Simulation summary

SrBi2O4 [C2/m]; rev-vdW-DF2; formation energy from the elements -1.89 eV per atom
Zr2TiMoC4 [R3m], neutral C self-interstitial, 32-atom cell, from the pure elements; BEEF-vdW; formation enthalpy 3.28 eV
Ni2CuAl3 [P21/m]; DFT-r2SCAN; unit-cell edge length a 5.013 Å; lattice parameter b 4.083 Å; c lattice constant 7.083 Å
InGa2BAs4 [Cm], (010) surface, 7.8 Å film; mBEEF; electron affinity 4.23 eV
ZnGeO3 [Pnma], Ag substituting for Ge, 1 in 8; DFT-HSE06; calculated largest Eg near the Fermi energy 1.574 eV; calculated ε(lowest unoccupied) − ε(highest occupied) 1.569 eV; net μ_spin per cell 1 μ_B; largest local magnetic moment (spin contribution) 0.328 μ_B
Rb2SrSnTe4 [I-42m], (001) surface, 11.9 Å film; rev-vdW-DF2; calculated bandgap energy 0.81 eV
AgCu2TiS4 [I-42m], Sb substituting for S, 1 in 16; DFT (LDA); density of states N(E) averaged over approximately EF ± 0.4 eV 0.551 states/eV per atom
Y2Cu2Ga [C2/m]; r2SCAN+SOC (remark: doubtful: the average over energy may be far from the value at the Fermi level itself, and can even change the other way); density of states N(E) averaged over approximately EF ± 0.4 eV 0.706 states/eV per atom